Simulation summary

DFT (PBEsol) predicts that the band of the Hf-Cl stretch of Cl bonded to Hf (2 modes per cell) at the reacting site after the step O-HfCl3* + H2Se → O-HfCl2(SeH)* + HCl (earlier: HfCl4 binds at O-H and loses Cl as HCl) on (101) surface of α-cristobalite SiO$_2$ with 4.9 Q³ silanols/nm² (lateral cell size 1.6 nm²) (remark: not checked against measurements; the product may have lower forms; less sure, as it couples to atoms that were held) has an infrared intensity per cell for polarization perpendicular to the surface of 25 km/mol.

DFT (PBEsol) gives the band of the umbrella of SiH3 bonded to Si (one mode per cell) at the reacting site after the step Si2H6(g) → SiH3* + SiH3* (at the two atoms of one dimer (bare Si and bare C)) on otherwise H-terminated Si(001)-2×1 (lateral cell size 2.4 nm²) (remark: not checked against measurements; the product may have lower forms) an infrared intensity per cell for polarization perpendicular to the surface of 63 km/mol.